Crystal & Space group & System & Method & Remark & Result \\
\hline
1T-hafnium disulfide & - & at a pressure of 4.5 GPa & r2SCAN+D3(BJ) & - & relative volume change -8.966 % \\
TaNbF8 & Cmmm & - & rVV10 & doubtful: it relaxed to a cell whose proportions differ from the given one's by over 8% & arithmetic mean of the Voigt and Reuss shear moduli 35.35 GPa; E_VRH 85.93 GPa; maximum zone-centre phonon frequency ω_max of the modelled cell 610.2 cm-1; energy of mixing ΔE_mix (reference states: NbF4 and TaF4, both in space group I4/mmm) -19.66 meV/atom; Poisson's ratio (Hill) 0.216 \\